Computed values

SevenNet-0 (machine-learned potential) run on orthorhombic FeCoB2 (Pmn21, orthorhombic), (010) plane strained biaxially by -1% finished: E_strain = 1.703 meV atom⁻¹, average in-plane stress (σ_xx + σ_yy)/2 (tensile > 0) = -3.532 GPa
MACE-MPA-0 (machine-learned potential) run on FeB-type YNi (Pnma, orthorhombic), (001) plane strained biaxially by -1.6% finished: E_strain = 3.345 meV atom⁻¹, average in-plane stress (σ_xx + σ_yy)/2 (tensile > 0) = -1.686 GPa
PBEsol run on trigonal NaLi2H3 (P-3m1, trigonal), [11-20] axis strained by +2%, remaining dimensions unchanged finished: E_strain = 0.826 meV atom⁻¹, σ_uniaxial (tensile > 0) = 1.343 GPa
MACE-MPA-0+D3(BJ) (machine-learned potential) run on tetragonal NaMnAs (P4/nmm, tetragonal), (110) plane strained biaxially by -2.4% (remark: doubtful: it relaxed to a cell whose proportions differ from the given one's by over 8%) finished: E_strain = 6.559 meV atom⁻¹, average in-plane stress (σ_xx + σ_yy)/2 (tensile > 0) = -2.553 GPa